DFT results

With DFT-r2SCAN, we obtain for Ga5CuZr (P4/mmm, no. 123) an average QTAIM atomic volume of Zr of 14.9 Å³, an average QTAIM atomic volume of Cu of 13.3 Å³ and an average QTAIM atomic volume of Ga of 17.7 Å³.
With DFT-r2SCAN, we obtain for RhCo5Zr6 (Cmmm, no. 65) an average QTAIM atomic volume of Zr of 14.3 Å³, an average QTAIM atomic volume of Co of 18.4 Å³ and an average QTAIM atomic volume of Rh of 23.1 Å³.
Calculations on Y8SiTe3Se3 (R-3m) with r2SCAN+rVV10 yield an average QTAIM atomic volume of Y of 19.7 Å³, an average QTAIM atomic volume of Si of 33.9 Å³, an average QTAIM atomic volume of Te of 41.1 Å³ and an average QTAIM atomic volume of Se of 32.9 Å³.
Calculations on Mo6CsSe7 (R-3, no. 148) with DFT-r2SCAN yield an average QTAIM atomic volume of Cs of 38.6 Å³, an average QTAIM atomic volume of Mo of 14.4 Å³ and an average QTAIM atomic volume of Se of 30.9 Å³.
With DFT-r2SCAN, we obtain for InAu2Ca (P63/mmc, no. 194) an average QTAIM atomic volume of Ca of 13.4 Å³, an average QTAIM atomic volume of Au of 26.7 Å³ and an average QTAIM atomic volume of In of 22.1 Å³.
With r2SCAN+rVV10, we obtain for FrRbAg2Po2 (P-3m1) an average QTAIM atomic volume of Fr of 44.9 Å³, an average QTAIM atomic volume of Rb of 28.9 Å³, an average QTAIM atomic volume of Ag of 29.6 Å³ and an average QTAIM atomic volume of Po of 47.4 Å³.
With DFT-r2SCAN, we obtain for β-UO2(SO4) (P21/c) an average QTAIM atomic volume of U of 14.6 Å³, an average QTAIM atomic volume of S of 3.4 Å³ and an average QTAIM atomic volume of O of 16.5 Å³.
Calculations on CuMnTi2 (P4/mmm, no. 123) with DFT-r2SCAN yield an average QTAIM atomic volume of Ti of 10.3 Å³, an average QTAIM atomic volume of Mn of 16.6 Å³ and an average QTAIM atomic volume of Cu of 17.2 Å³.
Calculations on NbZrLi4Te2O12 (P1, no. 1) with DFT-r2SCAN yield an average QTAIM atomic volume of Li of 3.1 Å³, an average QTAIM atomic volume of Zr of 10.0 Å³, an average QTAIM atomic volume of Nb of 9.3 Å³, an average QTAIM atomic volume of Te of 9.4 Å³ and an average QTAIM atomic volume of O of 13.7 Å³.
Calculations on Hf8Al (I4/mmm) with DFT-r2SCAN yield an average QTAIM atomic volume of Hf of 21.3 Å³ and an average QTAIM atomic volume of Al of 23.1 Å³.
With DFT-r2SCAN, we obtain for RhFe6V (P4/mmm, no. 123) an average QTAIM atomic volume of V of 10.5 Å³, an average QTAIM atomic volume of Fe of 12.0 Å³ and an average QTAIM atomic volume of Rh of 16.5 Å³.
Calculations on Cs2VF6 (Cmcm) with r2SCAN+U yield an average QTAIM atomic volume of Cs of 33.1 Å³, an average QTAIM atomic volume of V of 6.5 Å³ and an average QTAIM atomic volume of F of 15.3 Å³.